First-principles data

1. La$_{5}$Sb$_{3}$Br(10-10) surface [P6$_{3}$/mcm, No. 193], La-terminated, with La and Sb beneath: r2SCAN+rVV10 work function 2.9 eV
2. Ir$_{2}$TaMg(101) surface [I4/mmm, No. 139], Ir-terminated, with Ta beneath: DFT-r2SCAN work function 5.0 eV
3. bismuth diselenide (BiSe$_{2}$) [C2/m, No. 12], point defect $\mathrm{F_{Se}}$, Wyckoff position 4i (0.35, 0, 0.39), at the chemical potential limit that most favours the defect: r2SCAN+rVV10 with HSE06 band edges formation energy with Fermi level at valence band top (charge +1) 0.26 eV, formation energy with Fermi level at valence band top (charge 0) 1.28 eV, formation energy with Fermi level at valence band top (charge -1) 2.51 eV
4. Cu$_{2}$CdSnTe$_{3.6}$S$_{0.4}$ [I-42m, No. 121], random mixed crystal: r2SCAN+rVV10 mean nearest neighbour distances (Cu–Te) 2.57 Å, mean nearest neighbour distances (Cu–S) 2.29 Å, mean nearest neighbour distances (Cd–Te) 2.82 Å, mean nearest neighbour distances (Cd–S) 2.58 Å, mean nearest neighbour distances (Sn–Te) 2.79 Å, mean nearest neighbour distances (Sn–S) 2.52 Å
5. Mg2GeO4 [Pnma], (100) surface, ending in Mg over 2 O, from the bulk band edges: DFT-HSE06 ionization energy 6.7 eV
6. Cu2CdSnTe3S [Cm], (11-1) surface, ending in Te over Sn, from the bulk band edges: DFT-HSE06 electron affinity 4.4 eV
7. Pd$_{2}$La$_{2}$AsPO$_{2}$(100) surface [P4mm, No. 99], LaPdPO-terminated, with LaPdAsO beneath and, on the other side, LaPdAsO-terminated, with LaPdPO beneath: DFT-r2SCAN mean surface energy 0.94 J/m², mean tensile surface stress averaged over directions 0.9 N/m
8. BiAuCl6 [P-1], (101) surface, ending in Cl (out of 4 Cl) over Cl, Cl, 3 Cl (out of 4 Cl) and Cl, from the bulk band edges: DFT-HSE06 electron affinity 6.2 eV
9. TaCr2 [Fd-3m], (110) surface, ending in half a plane of Cr over TaCr: DFT-r2SCAN work function 4.4 eV
10. 4H-carborundum, $\mathrm{Cl_{C}}$–$\mathrm{B_{Si}}$ pair: DFT-r2SCAN lowest energy found relative to the nearest pair (charge +2, 3.61 Å apart) 1.91 eV
11. LiTaO3, neutral O vacancy, rhombohedral, charge 0: RPA+ on r2SCAN's orbitals (remark: this method missed its lab check) formation energy (against half a free O2 molecule) 6.87 eV
12. ordered CdTe$_{0.875}$Se$_{0.125}$(100) surface [F-43m, No. 216], terminated by a half-occupied layer of Cd, with 4 Te beneath, from the bulk band edges: r2SCAN+rVV10 electron affinity 4.3 eV
13. yttrium pentaphosphide (YP$_{5}$) [P2$_{1}$/m, No. 11], (10-1) facet, terminated by 2 P, with YP$_{2}$ beneath, from the bulk band edges: DFT-r2SCAN electron affinity 5.3 eV
14. SnAg$_{2}$TeSe$_{2}$ [Cmc2$_{1}$, No. 36], point defect $\mathrm{V_{Te}}$, at the chemical potential limit most favorable to the defect: r2SCAN+rVV10 with HSE06 band edges (remark: further charges may be stable) formation energy with Fermi level at valence band top (charge 0) 2.21 eV, formation energy with Fermi level at valence band top (charge -2) 2.91 eV
15. monoclinic hafnium dioxide [P2$_{1}$/c, No. 14], $\mathrm{N_{O}}$–$\mathrm{C_{O}}$ pair: DFT-HSE06 (remark: the host may rearrange around C_O–N_O(+5); a level of C_O–N_O may be missing) transition level above valence band (+5/+3) 2.16 eV, transition level below conduction band (+5/+3) 3.53 eV
16. YV$_{x}$Al$_{1-x}$O$_{3}$ (x = 0.75) [Pnma, No. 62], random mixed crystal: r2SCAN+U mixing energy 7.6 meV/atom, interaction parameter 0.204 eV per shared site, net spin moment 0.30 μB/atom, density 5.48 g/cm³, volume above Vegard's law 0.2 %